DFT results

compound, case, theory, remark, result
silicon (100)-(2×1) with a single hydrogen on each dimer atom, "etch step H2O2(g) → H2O (near the surface, with no covalent bond to it) + O (on the site's own Si and its neighbour Ge), with the surface's Si-Ge (the named bond) parted (the first reaction of H2O2 near the Si-Ge dimer bond of (*Ge)2(*GeH)SiH; Ge in place of three of the site's Si neighbours), 1.18 nm^2 surface supercell", RPBE//r2SCAN+rVV10, r2SCAN+rVV10 missed its lab check on barriers; another bond may react more easily, "ΔE‡ relative to the adsorbed state 0.68 eV; transition-state energy relative to the separated reactants 0.77 eV; transition-state energy relative to the final state, ETS − EFS 4.69 eV; highest overall barrier between any state and a later state on the energy profile 0.77 eV"
"bare, unpassivated amorphous InGaZnO4", "O atom (in C2H3O2; bonded to C, and to Zn of the surface) of reacted acetic acid (split into C2H3O2 (on In and Zn) and H (on O)), coverage = 0.86/nm2", HSE06 ΔSCF on r2SCAN+rVV10 geometries, "its lab check passed, but had no case like this; one small patch, and a learned potential made the glass; other products may be lower", O 1s core-electron binding energy (CEBE) from the adsorbate-free substrate's vacuum level on a scale anchored to one measured line 538.07 eV; ΔEB(O 1s) relative to the substrate line 2.03 eV
In_Ga substitutional defect at the 180° DW on (10-10) in wz-GaN, "IDB* (zigzag) domain wall, total defect charge q = 0, one per 99 Å² of wall area, no bowing or kinks during wall motion", r2SCAN+rVV10, not checked against measurements, "domain-wall step barrier through the defect, easier direction 3.564 eV; barrier to the wall stepping through the defect in the less favorable direction 3.647 eV; overall energy barrier for the domain wall to pass the defect, easier direction 3.665 eV; Ea for domain-wall motion past the defect (overall, hard direction) 3.672 eV; ΔE‡ for motion of the undefected domain wall, same area of wall 3.439 eV"
gaseous GeMe2F, name: fluorodimethylgermanium, binary-encounter-Bethe (BEB) theory on Hartree-Fock orbitals with an ωB97M-V threshold, not checked against measurements, total electron ionization (EI) cross-section maximum 9.69 Å²; electron energy at the peak of the ionisation cross section 78 eV